Formula; Space group; Case; Theory; Remark; Result
Y2Ni4GeAs3; P-4m2; -; DFT-r2SCAN; -; "a-axis lattice constant 4.059 Å; unit cell dimension c 9.568 Å"
keatite (SiO2); -; Se on the O site (Se_O) (site 1 of 3), site fraction 1/24; DFT-r2SCAN; doubtful: the cell isn't fully relaxed; substitutional energy 4.40 eV
Sn3Ge8C3; Cm; neutral vacant Sn site (Va_Sn) (site 2 of 3), 42 atoms per supercell; DFT-HSE06; -; near-Fermi-level density of states (DOS, window half-width ≈ 0.4 eV) 0.119 states/eV per atom
(11-20) TaMoN surface; R3m; d_slab = 4.4 Å; rev-vdW-DF2; doubtful: it includes the strain energy of another functional's geometry; specific surface energy 2.86 J m-2
InAl4As3Sb2; Cm; -; DFT-PBEsol; -; mean atomic volume 26.1 Å³ per atom
Hf3Ti3GeSi2; P-62m; (10-10) surface, 18.1 Å film; r²SCAN+D3(BJ)-ATM; -; near-Fermi-level density of states (DOS, window half-width ≈ 0.2 eV) 0.704 states/eV per atom
Hg2Zn2OF6; Fd-3m; neutral Ar interstitial, 44-atom cell, from the pure elements; DFT-HSE06; doubtful: it includes the strain energy of another functional's geometry; formation energy 3.97 eV
Nb5IrRh4; P4/mmm; (110) surface, 8.0 Å film; r²SCAN+D3(BJ)-ATM; -; work function 4.39 eV
Sc4Rh2AuCu; R-3m; -; DFT-r2SCAN; -; "a-axis lattice constant 4.612 Å; unit cell dimension c 22.64 Å; density 7.720 g/cc; nearest-neighbor distance averaged over all atoms 2.776 Å; min. internuclear distance 2.765 Å"
FeIr6Ga5; C2/m; -; DFT-r2SCAN; -; "near-Fermi-level density of states (DOS, window half-width ≈ 0.4 eV) 0.466 states/eV per atom; spin polarization P close to the Fermi level -19.54 %; maximum site-projected spin moment 3.395 μB"
(11-20) Ti4InGeC2 surface; P-6m2; d_slab = 6.2 Å; DFT-PBEsol; -; near-Fermi-level density of states (DOS, window half-width ≈ 0.2 eV) 0.717 states/eV per atom
Nb5VMo6Si4; C2; -; TASK; -; near-Fermi-level density of states (DOS, window half-width ≈ 0.4 eV) 0.400 states/eV per atom
Mn2V2Cr3Ru; Pmmm; -; SevenNet-l3i5 (machine-learned potential); -; E_form -0.08 eV per atom
CoRhTe2Br2; Pm; -; HISS; -; calculated VBM–CBM gap 1.68 eV
Zr6NO2; Pnnm; neutral N self-interstitial (N_i), pure-element reservoirs, 36-atom supercell; DFT (LDA); doubtful: it includes the strain energy of another functional's geometry; formation energy -4.22 eV
Sn3Si5Ge8; R3m; neutral vacant Sn site (Va_Sn) (site 1 of 3), 48 atoms per supercell; DFT-r2SCAN; -; near-Fermi-level density of states (DOS, window half-width ≈ 0.4 eV) 0.141 states/eV per atom
Ta3W4Cr; P4/mmm; -; optB88-vdW; -; near-Fermi-level density of states (DOS, window half-width ≈ 0.4 eV) 0.564 states/eV per atom
La2RhSi3; P6/mmm; Ga on the Si site (Ga_Si), site fraction 1/12; DFT (LDA); doubtful: it includes the strain energy of another functional's geometry; substitutional energy 0.53 eV
Ga2Al3N5; Imm2; -; PET-OMat-S (machine-learned potential); -; θD from elastic constants 767.7 K
(11-20) Cs3F2Cl surface; P-3m1; d_slab = 11.0 Å; optB88-vdW; doubtful: it includes the strain energy of another functional's geometry; specific surface energy 0.34 J m-2
LaZnRhGe2; I-4m2; (100) surface, 6.2 Å film; PET-OMat-S (machine-learned potential); -; specific surface energy 1.08 J m-2
NaZr2AsTe2; R-3m; -; DFT-r2SCAN; -; E_form -1.24 eV per atom
CaPdSeO6; P312; -; PBEsol+DMFT; -; "largest long-lived d-shell local moment in the paramagnetic state 0.044 μB; maximum short-time (τ = 0) d-shell moment 1.103 μB"
SrIrGe3; I4mm; -; DFT-r2SCAN; -; near-Fermi-level density of states (DOS, window half-width ≈ 0.4 eV) 0.346 states/eV per atom
(001) TaMoB surface; Cmcm; d_slab = 6.3 Å; DFT-PBEsol; -; near-Fermi-level density of states (DOS, window half-width ≈ 0.2 eV) 0.552 states/eV per atom
Y4GeBi2Te; P2/m; neutral Bi vacancy (site 1 of 2), 32-atom cell, from the pure elements; DFT-r2SCAN; -; formation energy 2.89 eV
D022 VAl3; -; Sn on the Al site (Sn_Al) (site 2 of 2), site fraction 1/27; DFT-r2SCAN; -; "a-axis lattice constant 3.765 Å; unit cell dimension c 8.264 Å; average distance from the impurity site to the 12 nearest atoms 2.806 Å; volumetric strain based on volume per atom 1.408 %"
HfPdZn4; P6/mmm; Cd on the Zn site (Cd_Zn), site fraction 1/24; DFT-r2SCAN; -; substitutional energy 0.62 eV
(10-10) MgAu4Zn2Al surface; R-3m; d_slab = 6.5 Å; PBEsol+D3(BJ); -; near-Fermi-level density of states (DOS, window half-width ≈ 0.2 eV) 0.334 states/eV per atom
Sc3Te4; C2/m; (001) surface, 12.6 Å film; r²SCAN+D3(BJ)-ATM; doubtful: it includes the strain energy of another functional's geometry; specific surface energy 1.09 J m-2
Zr5AgSn3; P63/mcm; Al on the Ag site (Al_Ag), site fraction 1/4; r²SCAN+SOC; doubtful: it includes the strain energy of another functional's geometry; substitutional energy -0.99 eV
Sr2Cu; I4/mcm; -; PBEsol+D3(BJ); -; near-Fermi-level density of states (DOS, window half-width ≈ 0.2 eV) 0.847 states/eV per atom